{"compound": "gas-phase protolysis Pt(acac)2 + (CH3)2NNH2 → Pt(CH3N(CH3)NH)(acac) + Hacac", "system": "Hacac: acetylacetone (enol), acac: acetylacetonate", "method": "ωB97X-D3(BJ)", "activation entropy at 298 K and 1 bar relative to the separated reactants on the singlet surface [J/(mol K)]": -175.1, "ZPE contribution to ΔH‡ relative to the separated reactants on the singlet surface [kJ mol⁻¹]": 0.3}
{"compound": "gas-phase conversion of TaClI4 to TaCl2I3 via protonolysis by HCl with release of HI", "method": "ωB97X-D3(BJ)", "activation entropy at 298 K and 1 bar relative to the separated reactants on the singlet surface [J/(mol K)]": -142.4, "ZPE contribution to ΔH‡ relative to the separated reactants on the singlet surface [kJ mol⁻¹]": -4.7}
{"compound": "formation of MoO(OH)(SH)Cl2 from MoO2Cl2 and H2S via gas-phase addition", "method": "ωB97X-D3(BJ)", "activation entropy at 298 K and 1 bar relative to the separated reactants on the singlet surface [J/(mol K)]": -151.8, "ZPE contribution to ΔH‡ relative to the separated reactants on the singlet surface [kJ mol⁻¹]": -0.3}
{"compound": "the gas-phase ligand exchange Ir(Me-amd)(CO)2 + SiH2Cl2 → IrCl(CO)2 + SiH2ClN(C(CH3)(NCH3))(CH3)", "system": "Me-amd: N,N'-dimethylacetamidinate", "method": "ωB97X-D3(BJ)", "activation entropy at 298 K and 1 bar relative to the separated reactants on the singlet surface [J/(mol K)]": -207.8, "ZPE contribution to ΔH‡ relative to the separated reactants on the singlet surface [kJ mol⁻¹]": 10.2}
{"compound": "the gas-phase addition Mo((CH3)3CN)2Cl2 + SiH4 → Mo((CH3)3CNH)((CH3)3CN)(SiH3)Cl2", "method": "ωB97X-D3(BJ)", "activation entropy at 298 K and 1 bar relative to the separated reactants on the singlet surface [J/(mol K)]": -156.5, "ZPE contribution to ΔH‡ relative to the separated reactants on the singlet surface [kJ mol⁻¹]": 3.1}
{"compound": "gas-phase conversion of Ta(NH2)3Cl2 to Ta(NH2)4Cl via protonolysis by NH3 with release of HCl", "method": "ωB97X-D3(BJ)", "activation entropy at 298 K and 1 bar relative to the separated reactants on the singlet surface [J/(mol K)]": -147.0, "ZPE contribution to ΔH‡ relative to the separated reactants on the singlet surface [kJ mol⁻¹]": -2.6}
{"compound": "the gas-phase protolysis WO2ClI + HI → WO2I2 + HCl", "method": "ωB97X-D3(BJ)", "activation entropy at 298 K and 1 bar relative to the separated reactants on the singlet surface [J/(mol K)]": -152.0, "ZPE contribution to ΔH‡ relative to the separated reactants on the singlet surface [kJ mol⁻¹]": -2.2}
{"compound": "gas-phase reaction Al(CH3CH(CH2)CH3)2(Me-amd) → Al(CH3CH(CH2)CH2)(Me-amd) + CH3CH(CH3)CH3", "system": "Me-amd: N,N'-dimethylacetamidinate", "method": "PBE0-D3(BJ)", "remark": "the same calculation in ωB97M-V missed its lab check on main-group barriers", "entropy change on activation at 298 K and 1 bar, one step [J/(mol K)]": -12}